Simulation summary

At the r²SCAN level, A15 Ti3Ir (+1.5% uniaxial strain along [110]) (remark: doubtful: the cells may differ in a second way, such as a distortion that only some of them made, so their differences needn't come from the stated change) shows a density of states within about 0.2 eV of the Fermi energy of 1.118 states/eV per atom.
At the HSE12s level, V2CS [P63/mmc] shows a density of states within about 0.2 eV of the Fermi energy of 0.126 states/eV per atom, an arithmetic mean of the Voigt and Reuss shear moduli of 76.66 GPa, a Hill Young's modulus E_H of 206.0 GPa, a c11 of 303.6 GPa, a c12 of 240.1 GPa and a c13 of 124.4 GPa.